Computed values

DFT-r2SCAN gives a neutral vacant Ag site in 3R-ScAgO2 a change in total supercell magnetisation on introducing a vacancy of 0.00 μB.

DFT-r2SCAN predicts that a neutral vacant Co site in Co8MnHf3 [R3m] has a change in total supercell magnetisation on introducing a vacancy of -0.39 μB.